Calculations on AgIn3 in I4/mmm with SevenNet-0 (machine-learned potential) (remark: doubtful: the cell and its end members may not have kept one structure) yield an energy of mixing from In and Ag in the I4/mmm structure of 44.99 meV/atom.